Simulation summary

| crystal | symmetry | functional | ΔE_f [eV/atom] |
|---|---|---|---|
| TiHf2O6 | P21/c | r2SCAN | -3.6 |
| Bi2SbTe3 | P-3m1 | r2SCAN+D4 | -0.2 |
| AuPtTi4C3 | P21/m | r2SCAN | -0.9 |
| BiBaTlTeO6 | F-43m | r2SCAN | -1.6 |
| AuRuTa2 | Fm-3m | r2SCAN | 0.1 |
| ZrNb2C2 | C2/m | r2SCAN | -0.7 |
| Pt3Ta | Pmmn | r2SCAN | -0.8 |
| Nb2MnAl3 | P63/mmc | r2SCAN | -0.4 |
| Zr2ScCN2 | P-3m1 | r2SCAN | -1.8 |
| ZrHfAs | I4/mmm | r2SCAN | -0.9 |
| Ni6BP2 | I4/mmm | r2SCAN | -0.4 |
| ThBeN2 | Pnma | r2SCAN | -1.4 |
| Mo2TbSbO9 | C2/c | r2SCAN | -2.4 |
| NaNbN2 | P21/c | r2SCAN | -1.0 |
| PaLuO4 | P4/mmm | r2SCAN | -4.0 |
| PbMn4O10Se | P1 | r2SCAN+U+rVV10 | -1.6 |